When Ag6Y2La [#191] is calculated with DFT-r2SCAN, the width of hyperbolic range is 0.00 eV and the mean interband ε2 from 800 to 2500 nm is 38. We ran DFT-r2SCAN on Ba2VO7P [#8] and found that its mean Bader basin volume (Ba) is 26.4 Å³, its mean Bader basin volume (V) is 7.8 Å³, its mean Bader basin volume (P) is 2.9 Å³ and its mean Bader basin volume (O) is 18.3 Å³. When Hf(SO4)2·4H2O [Fddd] is calculated with r²SCAN+rVV10, the shear modulus is 25.6 GPa, the Young's modulus is 69.0 GPa, the Poisson ratio is 0.35, the density is 3.63 g/cm³, the hydrostatic bulk modulus is 64.2 GPa and the universal anisotropy index is 4.3. We ran r²SCAN+rVV10 on the Mössbauer signal from 193Ir nuclei in IrTlBr6 [#12] and found that its isomer shift against Ir metal (Ir) is -1.64 mm/s. We ran DFT-r2SCAN on GaAl2C [P63/mmc] and found that its bulk modulus is 115 GPa. We ran DFT-r2SCAN on CuAgK2F6 [#225] and found that its net moment is 0.0 μB per atom. We ran DFT-r2SCAN on CaK3HAs2O8 [#12] and found that its distance to the next valence band is 0.04 eV. We ran DFT-r2SCAN on MoPaScO6 [#163] and found that its volume is 13 Å³ per atom.